orthorhombic SnGeF4 (C2221, #20)
functional: GLLB-SC
harmonic mean of the directional hole effective masses: 1.607 m_e

TiMoNi4 (C2/m)
functional: PET-OMat-S (machine-learned potential)
lowest zone-centre optic mode frequency (negative when imaginary): 133.4 cm⁻¹

cubic ZnCd3O4 (zinc cadmium oxide) (Pm-3m, #221)
functional: PBE
bulk modulus K: 133 GPa

monoclinic La3Y3Ta2O14 (lanthanum yttrium tantalum oxide) (Pm, #6)
functional: r2SCAN
mean bond length at the Ta site for 6-fold coordination: 1.989 Å

AgIr (P4/mmm)
functional: PBEsol
electronic DOS in a window of about ±0.4 eV centered on the Fermi energy: 1.310 states/eV per atom
DOS spin polarization near E_F: -5.47 %
ħω_p (directional average): 7.259 eV
ω_p (basal plane): 8.105 eV
c-axis unscreened plasma energy: 5.164 eV
ρ_0λ averaged over transport directions: 4.856 10⁻¹⁶ Ω m²

tetragonal TiTaNbC3 (titanium tantalum niobium carbide) (I4mm, #107)
functional: PBE
E_f: -0.76 eV per atom

BN, Ge substituting for B in a sheet, 1 in 16
functional: r²SCAN+rVV10
remark: doubtful
valence band maximum below the vacuum level: 5.29 eV

Sn3SSe3Te2, As substituting for Se (site 3 of 3) in a sheet, 11.1% As
functional: r2SCAN
remark: doubtful: the k-mesh, or the interpolation on it, may be too coarse
E_vac − E_F: 5.71 eV

orthorhombic VWMoSi6 (vanadium tungsten molybdenum silicide) (Fmm2, #42), neutral interstitial C, 27-atom cell
functional: r²SCAN+SOC
remark: doubtful: the average over energy may be far from the value at the Fermi level itself, and can even change the other way
electronic DOS in a window of about ±0.4 eV centered on the Fermi energy: 0.266 states/eV per atom

strontium sulfide, (110) thin film, about 8 Å thick, with Ba for the outermost Sr
functional: PBE
computed band gap: 2.09 eV

CoNiSi2 (Pmc21), (010) surface, 5.7 Å film
functional: SevenNet-l3i5 (machine-learned potential)
specific surface energy: 2.54 J m⁻²

In2Ga2AlAs5 (R3m), (11-20) surface, 4.2 Å film
functional: PBE
electron affinity: 3.66 eV

rhombohedral Cd2AsPSe6 (R3, #146), two-dimensional crystal, 1 layer
functional: rVV10
computed min. direct gap: 1.031 eV

rhombohedral Co-Cu compound CoCu (R-3m, #166)
functional: LDA
net magnetization: 0.70 μB/atom

orthorhombic TiGeO4 (Cmmm, #65), neutral Ge vacancy, 24-atom cell
functional: PBE
cell spin magnetic moment: 4 μB
largest atomic spin magnetic moment: 1.053 μB

rhombohedral Ru-Ni-Al compound RuNiAl4 (R-3m, #166)
functional: PBEsol
cell length a: 4.030 Å
c-axis lattice parameter: 20.08 Å
calculated density: 4.720 g/cm³
mean NN distance: 2.462 Å
shortest interatomic distance: 2.453 Å